Simulation summary

Crystal, Space group, Theory, Result
Sr2ScZrO6, P21/c, r2SCAN meta-GGA, elastic stiffness constant C44 69.6 GPa; elastic stiffness constant C55 62.9 GPa; elastic stiffness constant C66 74.2 GPa; elastic stiffness constant C15 -0.8 GPa; elastic stiffness constant C25 -1.8 GPa; elastic stiffness constant C35 4.1 GPa
B7 Cl1 Cr3 O13, F-43c, r²SCAN+U, elastic stiffness constant C11 347 GPa; elastic stiffness constant C12 83.1 GPa; elastic stiffness constant C44 86.6 GPa
Cu1 Mg4 O5, C2/m, r2SCAN meta-GGA, elastic stiffness constant C46 -15.8 GPa
Ca1 Sc5, Cm, r2SCAN meta-GGA, elastic stiffness constant C46 1.4 GPa
BiSnBS4, P21, r²SCAN+rVV10, elastic stiffness constant C46 -0.1 GPa
calcium borohydride diammoniate (Ca(NH3)2(BH4)2), Pbcn, r²SCAN+rVV10, elastic stiffness constant C44 12.1 GPa; elastic stiffness constant C55 6.6 GPa; elastic stiffness constant C66 10.7 GPa
Ca3 Hf4 O12 Sr1, Pm, r2SCAN meta-GGA, elastic stiffness constant C11 282 GPa; elastic stiffness constant C12 91.9 GPa; elastic stiffness constant C13 122 GPa; elastic stiffness constant C22 312 GPa; elastic stiffness constant C23 93.7 GPa; elastic stiffness constant C33 309 GPa
CaYPt4Si4, P4mm, r2SCAN meta-GGA, elastic stiffness constant C11 220 GPa; elastic stiffness constant C12 87.3 GPa; elastic stiffness constant C13 134 GPa; elastic stiffness constant C33 229 GPa; elastic stiffness constant C44 62.9 GPa; elastic stiffness constant C66 6.9 GPa
Ba3Sr2Mg3, Immm, r2SCAN meta-GGA, elastic stiffness constant C11 24.2 GPa; elastic stiffness constant C12 9.1 GPa; elastic stiffness constant C13 11.9 GPa; elastic stiffness constant C22 29.1 GPa; elastic stiffness constant C23 3.8 GPa; elastic stiffness constant C33 28.6 GPa
Co1 Nb1 Rh1, Cmcm, r2SCAN meta-GGA, elastic stiffness constant C44 137 GPa; elastic stiffness constant C55 84.2 GPa; elastic stiffness constant C66 86.9 GPa
C24H40O2, P-1, r²SCAN+rVV10, elastic stiffness constant C24 2.5 GPa; elastic stiffness constant C25 -2.5 GPa; elastic stiffness constant C26 1.3 GPa; elastic stiffness constant C34 -1.1 GPa; elastic stiffness constant C35 3.5 GPa; elastic stiffness constant C36 1.0 GPa
Ca2 Ga2 La1 Ni4, C2/m, r2SCAN meta-GGA, elastic stiffness constant C11 101 GPa; elastic stiffness constant C12 47.0 GPa; elastic stiffness constant C13 53.3 GPa; elastic stiffness constant C22 143 GPa; elastic stiffness constant C23 60.0 GPa; elastic stiffness constant C33 116 GPa
Au3 Pd8, C2/m, r2SCAN meta-GGA, elastic stiffness constant C44 67.1 GPa; elastic stiffness constant C55 39.0 GPa; elastic stiffness constant C66 69.3 GPa; elastic stiffness constant C15 -19.5 GPa; elastic stiffness constant C25 0.9 GPa; elastic stiffness constant C35 19.8 GPa
Os1 P1 S1, P2_1/c, r2SCAN meta-GGA, elastic stiffness constant C46 -29.1 GPa
Cr1 Rh4 Ti5, P4/mmm, r2SCAN meta-GGA, elastic stiffness constant C11 203 GPa; elastic stiffness constant C12 205 GPa; elastic stiffness constant C13 145 GPa; elastic stiffness constant C33 295 GPa; elastic stiffness constant C44 63.1 GPa; elastic stiffness constant C66 72.7 GPa
Fe4 O11 Sr4, Cmmm, r²SCAN+U, elastic stiffness constant C11 234 GPa; elastic stiffness constant C12 90.8 GPa; elastic stiffness constant C13 85.8 GPa; elastic stiffness constant C22 307 GPa; elastic stiffness constant C23 81.4 GPa; elastic stiffness constant C33 296 GPa
Y2AuAl6Si4, R-3m, r2SCAN meta-GGA, elastic stiffness constant C11 164 GPa; elastic stiffness constant C12 60.8 GPa; elastic stiffness constant C13 52.1 GPa; elastic stiffness constant C33 156 GPa; elastic stiffness constant C44 56.1 GPa; elastic stiffness constant C14 13.3 GPa
Ba2 Na1 Ni3 O6, C2/m, r²SCAN+U, elastic stiffness constant C46 -4.5 GPa
S4 Ti1 Zr1, P2/m, r²SCAN+rVV10, elastic stiffness constant C46 -3.1 GPa
Ag1 Cu7, P-1, r2SCAN meta-GGA, elastic stiffness constant C11 237 GPa; elastic stiffness constant C12 117 GPa; elastic stiffness constant C13 105 GPa; elastic stiffness constant C22 217 GPa; elastic stiffness constant C23 121 GPa; elastic stiffness constant C33 226 GPa
β-Ba3Ge4, P42/mnm, r2SCAN meta-GGA, elastic stiffness constant C11 53.0 GPa; elastic stiffness constant C12 20.6 GPa; elastic stiffness constant C13 25.6 GPa; elastic stiffness constant C33 56.0 GPa; elastic stiffness constant C44 23.1 GPa; elastic stiffness constant C66 21.9 GPa
Nb1 Sc5, Cmmm, r2SCAN meta-GGA, elastic stiffness constant C11 81.6 GPa; elastic stiffness constant C12 53.7 GPa; elastic stiffness constant C13 56.8 GPa; elastic stiffness constant C22 92.2 GPa; elastic stiffness constant C23 51.9 GPa; elastic stiffness constant C33 81.6 GPa
P2 Sb1 Te3 Y6, C2/m, r²SCAN+rVV10, elastic stiffness constant C44 75.8 GPa; elastic stiffness constant C55 40.4 GPa; elastic stiffness constant C66 35.2 GPa; elastic stiffness constant C15 16.8 GPa; elastic stiffness constant C25 -9.5 GPa; elastic stiffness constant C35 -6.3 GPa
La2Rh2Sn3, C2/m, r2SCAN meta-GGA, elastic stiffness constant C46 -11.1 GPa